DFT results

dissociation step *RuCl₂(CO)₃ → *RuCl₂(CO)₂ + *CO on B/Ru(0001) with 23.6 B atoms per nm² already on the surface, supercell area of 1.02 nm² by optB88-vdW//rev-vdW-DF2 (remark: the same calculation in rev-vdW-DF2 missed its lab check on clean surfaces' barriers; the layer has a lower arrangement that the search missed; the barrier may be too high, as the path starts above the reactants' lowest state; the saddle has no imaginary mode on a rigid slab; the search may have missed a lower arrangement of the layer; a lower path, on which other bonds change too, may exist) -> apparent activation energy relative to the gas-phase reactant -2.12 eV, ΔE_TS relative to the clean surface (gas-phase reference for both) 2.42 eV
reaction Ir(C2H4)2(acac)* → Ir(C2H4)(acac)* + C2H4* on Ir(211) precovered with 2.2 Si per nm², 1.82 nm² cell, acac: acetylacetonate by RPBE//rev-vdW-DF2 (remark: only an estimate, as no saddle converged) -> apparent activation energy relative to the gas-phase reactant -0.19 eV